[HSE06 on r2SCAN geometries] amorphous Ga-Zn oxide (Ga:Zn = 1:1), O atom (neighbours Ga at 1.87 Å (which has 4 O), Ga at 1.89 Å (3 O), Zn at 1.94 Å (4 O); 3.09 Å from the defect) at an O vacancy (charge +1; the missing O was bonded to 2 Ga and 1 Zn; nearest metals Ga at 1.8 Å, Zn at 2.5 Å, Ga at 2.7 Å, Zn at 3.6 Å and Ga at 3.7 Å) (remark: not checked against measurements; a learned potential made the glass; this form is never the stable one in HSE06): isotropic ¹⁷O hyperfine coupling = -74.9 MHz, principal ¹⁷O hyperfine value (smallest in size) = -65.5 MHz, principal ¹⁷O hyperfine value (middle in size) = -66.1 MHz, principal ¹⁷O hyperfine value (largest in size) = -93.2 MHz
[DFT-r2SCAN] amorphous In-Ga-Zn oxide (In:Ga:Zn = 1:2:1), O atom (neighbours Ga at 1.81 Å (which has 3 O), Zn at 1.98 Å (4 O), In at 2.12 Å (5 O); 2.99 Å from the defect) at an O vacancy (charge +1; the missing O was bonded to 1 In, 2 Ga and 1 Zn; nearest metals Ga at 1.8 Å, In at 1.9 Å, Ga at 2.1 Å, Zn at 2.5 Å and Zn at 3.5 Å) (remark: not checked against measurements; a learned potential made the glass; this form is never the stable one in HSE06): isotropic ¹⁷O hyperfine coupling = -36.6 MHz, principal ¹⁷O hyperfine value (smallest in size) = -22.6 MHz, principal ¹⁷O hyperfine value (middle in size) = -23.0 MHz, principal ¹⁷O hyperfine value (largest in size) = -64.3 MHz
[LAK on r2SCAN geometries] amorphous InGaZnO4, O atom (neighbours Ga at 1.85 Å (which has 4 O), Zn at 2.07 Å (4 O), In at 2.12 Å (4 O), Zn at 2.38 Å (5 O); 2.14 Å from the defect) at an O vacancy (charge +1; the missing O was bonded to 2 In, 1 Ga and 1 Zn; nearest metals In at 2.1 Å, In at 2.2 Å, Ga at 2.4 Å, Zn at 2.5 Å and In at 3.2 Å) (remark: not checked against measurements; a learned potential made the glass; this form is never the stable one in HSE06): isotropic ¹⁷O hyperfine coupling = -67.1 MHz, principal ¹⁷O hyperfine value (smallest in size) = -54.7 MHz, principal ¹⁷O hyperfine value (middle in size) = -54.8 MHz, principal ¹⁷O hyperfine value (largest in size) = -91.8 MHz
[HSE06 on r2SCAN geometries] In-Ga-Zn oxide (amorphous, 5:1:6 metal atomic ratio), O atom (neighbours Ga at 1.84 Å (which has 3 O), Zn at 2.07 Å (5 O), In at 2.21 Å (5 O), In at 2.56 Å (5 O); 2.49 Å from the defect) at an O vacancy holding one H (charge 0; as H on metal; the missing O was bonded to 3 In and 1 Ga; nearest metals In at 2.2 Å, Ga at 2.5 Å, In at 2.7 Å, In at 2.9 Å and Zn at 3.4 Å) (remark: not checked against measurements; a learned potential made the glass; it may ionize in a larger cell; this form is never the stable one in HSE06): isotropic ¹⁷O hyperfine coupling = -45.4 MHz, principal ¹⁷O hyperfine value (smallest in size) = -33.9 MHz, principal ¹⁷O hyperfine value (middle in size) = -34.4 MHz, principal ¹⁷O hyperfine value (largest in size) = -67.9 MHz
[HSE06 on r2SCAN geometries] In-Ga-Zn oxide (amorphous, 3:1:2 metal atomic ratio), O atom (neighbours Zn at 1.99 Å (which has 4 O), In at 2.03 Å (4 O), In at 2.33 Å (4 O), In at 2.38 Å (6 O); 3.02 Å from the defect) at an O vacancy (charge +1; the missing O was bonded to 3 In; nearest metals In at 2.1 Å, In at 2.3 Å, In at 3.0 Å, Zn at 3.4 Å and Zn at 3.4 Å) (remark: not checked against measurements; a learned potential made the glass; it may ionize in a larger cell; this form is never the stable one in HSE06): isotropic ¹⁷O hyperfine coupling = -96.0 MHz, principal ¹⁷O hyperfine value (smallest in size) = -77.0 MHz, principal ¹⁷O hyperfine value (middle in size) = -78.0 MHz, principal ¹⁷O hyperfine value (largest in size) = -133 MHz
[LAK on r2SCAN geometries] In-Ga-Zn oxide (amorphous, 1:3:6 metal atomic ratio), O atom (neighbours Ga at 1.86 Å (which has 3 O), Ga at 1.87 Å (4 O), Zn at 1.95 Å (5 O); 3.17 Å from the defect) at an O vacancy (charge +1; the missing O was bonded to 1 In, 1 Ga and 1 Zn; nearest metals Ga at 2.1 Å, In at 2.1 Å, Zn at 2.5 Å, Zn at 3.2 Å and Ga at 3.4 Å) (remark: not checked against measurements; a learned potential made the glass; this form is never the stable one in HSE06): isotropic ¹⁷O hyperfine coupling = -57.7 MHz, principal ¹⁷O hyperfine value (smallest in size) = -50.9 MHz, principal ¹⁷O hyperfine value (middle in size) = -51.0 MHz, principal ¹⁷O hyperfine value (largest in size) = -71.1 MHz
[LAK on r2SCAN geometries] amorphous In-Zn-O with In:Zn = 1:2, O atom (neighbours Zn at 2.00 Å (which has 4 O), Zn at 2.10 Å (4 O), In at 2.13 Å (5 O), In at 2.24 Å (6 O); 2.61 Å from the defect) at interstitial H (charge 0; as H on metal; nearest metals Zn at 1.7 Å, Zn at 1.8 Å, Zn at 2.5 Å, Zn at 3.1 Å and In at 3.3 Å) (remark: a learned potential made the glass; the structure isn't a minimum in HSE06; this form is never the stable one in HSE06): isotropic ¹⁷O hyperfine coupling = -16.8 MHz, principal ¹⁷O hyperfine value (smallest in size) = -5.0 MHz, principal ¹⁷O hyperfine value (middle in size) = -5.2 MHz, principal ¹⁷O hyperfine value (largest in size) = -40.3 MHz
[DFT-r2SCAN] In-Ga-Zn oxide (amorphous, 2:1:1 metal atomic ratio), O atom (neighbours In at 2.05 Å (which has 5 O), In at 2.06 Å (5 O), In at 2.17 Å (6 O); 2.97 Å from the defect) at an O vacancy (charge +1; the missing O was bonded to 3 In and 1 Ga; nearest metals In at 1.9 Å, Ga at 2.2 Å, In at 2.7 Å, In at 3.4 Å and In at 3.6 Å) (remark: not checked against measurements; a learned potential made the glass; this form is never the stable one in HSE06): isotropic ¹⁷O hyperfine coupling = -61.9 MHz, principal ¹⁷O hyperfine value (smallest in size) = -50.5 MHz, principal ¹⁷O hyperfine value (middle in size) = -50.9 MHz, principal ¹⁷O hyperfine value (largest in size) = -84.2 MHz